HSE06 gives Hg₂Mg₃S₄Se(112̄0) surface in No. 160 (4.1 Å film) a calculated band gap of 2.98 eV.